DFT results

According to r2SCAN+rVV10, the reaction Cl(g) → Cl(surface) on rearranged form of bare C54-TiSi2(001), after adsorbing 11.5 Cl per nm² (1.57 nm² cell) (remark: not checked against measurements; a rebuilt layer, which a real surface needn't reach) has a mean reaction energy (from zero up to this coverage) of -3.55 eV. According to HSE06 on r2SCAN+rVV10 geometries, α-PbO$_{2}$-structured TiO$_{2}$ with 1 Al_Ti and 1 Ta_Ti substitutions in 8 formula units (most stable of the configurations tested, unstressed) (remark: the same calculation in r2SCAN+rVV10 missed its lab check; these methods wrongly put other TiO2 phases below rutile; the α-PbO2-type cell's phonons weren't tested) has an energy relative to the rutile phase of -9.4 meV per formula unit. According to PBE0-D3(BJ) on r2SCAN+rVV10 geometries, the reaction Si-Si + H2O → Si-OH + H-Si of one molecule with one Si-Si bond in a-Si:H (10% H, H$_{12}$Si$_{108}$ cell) (at one 2.45 Å bond picked for a low transition state, with the attacked Si bonded to 1 H and 3 Si, and the leaving Si to 4 Si at angles of 109°, 119° and 122° to the bond) (remark: barely checked against measurements; a learned potential made the glass; probably about 0.2 eV too low, to judge by coupled cluster on molecules) has an activation barrier (from the molecule's lowest state beside the bond) of 0.93 eV. At the DD-PBE0 on HSE06 geometries level, a Ru-on-Hf substitution (Ru$_{Hf}$) in monoclinic hafnium dioxide in P2$_{1}$/c, monoclinic (charge -1, spin 1/2, about C1 symmetry, nucleus: Hf with 7 O at 2.04 to 2.25 Å, 3.32 Å from the atom with the most spin) shows a net spin on the atom (in its Voronoi cell) of 0.001 electrons.